- TiTa2W5 in Pm: MS-PBEl (remark: doubtful: it includes the strain energy of another functional's geometry) E_form -0.06 eV atom⁻¹